Task: estimate the WC result for triclinic C1 O4 Si1 [P1, no. 1] (remark: doubtful: it includes the strain energy of another functional's geometry).
Answer: energy of mixing from SiO2 and CO2 in the P1 structure 27.70 meV/atom

Q: What does DFT (PBEsol) give for monoclinic C3 O8 Si1 [C2, no. 5] (remark: doubtful: the cell and its end members may not have kept one structure)?
A: The energy of mixing from SiO2 and CO2 in the P1 structure is 19.31 meV/atom.